Calculated properties

At the rVV10 level, Ca$_{2}$MnBr$_{6}$ (calcium manganese bromide) (C2/m) shows a net moment of 0.56 μB per atom.